Q: What does transition-state theory on RPBE with r2SCAN+rVV10's prefactor give for an isolated Mo adatom on Cu(111) whose top layer contains Ti at a fraction of 1/4 (remark: not checked against measurements; the added element's arrangement is assumed)?
A: The rate per path of hopping in the easiest direction (25 °C) is 3.5e+06 s⁻¹, the rate per path of hopping in the easiest direction (100 °C) is 6.2e+07 s⁻¹, the rate per path of hopping in the easiest direction (250 °C) is 1.6e+09 s⁻¹ and the rate per path of hopping in the easiest direction (400 °C) is 1e+10 s⁻¹.

Task: estimate the transition-state theory on RPBE with r2SCAN+rVV10's prefactor result for an isolated W adatom on Ru(0001) whose top layer contains Ta at a fraction of 1/4 (remark: not checked against measurements; the added element's arrangement is assumed).
Answer: rate per path of hopping in the easiest direction (25 °C) 5e-15 s⁻¹, rate per path of hopping in the easiest direction (100 °C) 1.2e-09 s⁻¹, rate per path of hopping in the easiest direction (250 °C) 0.0016 s⁻¹ and rate per path of hopping in the easiest direction (400 °C) 4.0 s⁻¹